Crystal & Theory & Remark & Result \\
\hline
Y$_{3}$Ge$_{5}$(001)/BAs(110) & r2SCAN+rVV10 with HSE06 band edges & this method failed a lab check: a barrier's change between two metals on one substrate & electron barrier 1.39 eV; hole barrier 0.36 eV \\
CeO$_{2}$(111) (fluorite structure)–Mo(110) interface & r2SCAN+rVV10 with HSE06 band edges & - & electron barrier 0.73 eV \\
Cu(110)/monolayer MoSe$_{2}$ contact & r2SCAN+rVV10 with HSE06 band edges & this method failed a lab check: a barrier's change between two contacts, against spectra & electron barrier 0.593 eV; hole barrier 1.212 eV \\
Mo contact on GaSb(110) & r2SCAN with HSE06 band edges & this method failed a lab check: a barrier's change between two contacts on one III–V crystal; this method failed a lab check: a barrier's change between two nitrides or other such compounds on Si or Ge & electron barrier 0.23 eV; hole barrier 0.30 eV \\